Calculated properties

Crystal & System & Method & Voronoi spin population of the atom [electrons] & Integrated s spin density inside the atomic PAW sphere [electrons] & p-projected spin magnetization within the atom's PAW sphere [electrons] & Integrated d spin density inside the atomic PAW sphere [electrons] \\
\hline
wurtzite AlN & nitrogen-site vacancy neighboring a substitutional beryllium impurity at the aluminum site ($\mathrm{V_{N}}$–$\mathrm{Be_{Al}}$), charge -1, spin 1/2, about Cs symmetry, nucleus: Al with 3 N at 1.92 to 1.96 Å, 2.98 Å from the atom with the most spin, mean of 2 alike & HSE06 & 0.156 & 0.009 & 0.027 & 0.015 \\